Simulation summary

- As on a Si site at the Σ5 (210)[001] symmetric tilt grain boundary of CaF2-type NiSi2, one solute atom per 1.30 nm²: r²SCAN (remark: not checked against measurements) minimum segregation energy over all sites, relative to a substitutional site in bulk NiSi2 (negative if bound) -0.70 eV
- TiSi2 (Fddd), O migration by the interstitial mechanism, with a the shortest axis and c the longest, in the fastest direction, along [100], under 1 bar each of H2O and H2, as if the solution stayed dilute and no compound formed: PBEsol + harmonic transition-state theory on rescaled r2SCAN geometries and vibrations (remark: not checked against measurements; reaching this path from the most stable site may cost more) base-10 logarithm of the permeability in atoms per meter per second at 100 °C -6.0, base-10 logarithm of the permeability in atoms per meter per second at 400 °C 5.8, base-10 logarithm of the permeability in atoms per meter per second at 800 °C 11.4
- clean (110) surface of molybdenum, reaction [C4H9S]* + MoCl5 → Cl* + [C4H9S]MoCl4* at a full inhibitor layer of butanethiol (bound by BuSH → C4H9S* + ½ H2; 5.9 per nm²), less one molecule per cell,, 1.54 nm² cell: r2SCAN+rVV10 (remark: not checked against measurements; other bonds change too; the separated products may be too high) net reaction energy with reactants and products at infinite separation 1.03 eV
- InAs:Sn (F-43m, N_Sn = 5.6×10²⁰ cm⁻³, 3.12% of In sites), periodic array of neutral dopants, at the undoped r2SCAN+rVV10 lattice, no spin-orbit coupling: LAK on r2SCAN geometries (remark: the same calculation in HSE06 missed its lab check; the sampled k-points may miss some valleys) conduction-electron optical mass m_opt 0.264 m0, unscreened Drude plasma energy 1.70 eV
- anatase TiO2:Zr (4 Zr_Ti per 8 f.u.), one quasi-random cell, stress-free: LDA (remark: the same calculation in r2SCAN+rVV10 missed its lab check; these methods wrongly put other TiO2 phases below rutile) total-energy difference (this phase minus rutile) -50.9 meV per formula unit
- *HCHO → *HCO + *H on RuAl(100) (Al-terminated): optB88-vdW//rev-vdW-DF2 (remark: not checked against measurements) energy of reaction with all species adsorbed separately 0.51 eV
- amorphous oxide with a metal composition of In:Ga:Zn = 2:1:2, O atom (bonded to 2 In and 2 Zn; 2.91 Å from the defect) at an O vacancy (charge +2; the missing O was bonded to 3 In; nearest metals In at 2.5 Å, In at 2.5 Å, In at 2.5 Å, In at 3.3 Å and Zn at 3.4 Å): LAK on r2SCAN geometries (remark: such values missed their lab check; a learned potential made the glass; includes a lasting rearrangement of the glass) ¹⁷O C_Q -1.58 MHz
- hydroxylated bixbyite Y2O3(111), with 3.1 bridging OH per nm², S atom (in C2H5S; bonded to C, and to 3 Y of the surface) of the adsorbed product of the step OH* + EtSH → SEt* + H2O, coverage 0.52 per nm²: r2SCAN+rVV10 (remark: the product may have lower forms) bond length d(S-C) 1.83 Å, shortest S–Y bond length to the surface 2.87 Å, largest S(adsorbate)–Y(surface) bond distance 3.02 Å, height h above the top non-H atom of the adsorbate-free slab 0.5 Å